Computed values

Calculations on a neutral Al-on-Fe antisite defect (Al(Fe)) in tetragonal FeCo3Al2 in P4/mmm (24-atom cell) with vdW-DF2 yield a density of states within about 0.4 eV of the Fermi energy of 0.503 states/eV per atom, a spin polarization around the Fermi energy of -3.30 %, a total spin magnetic moment of the cell of 15.31 μB and a largest on-site spin moment of 2.734 μB.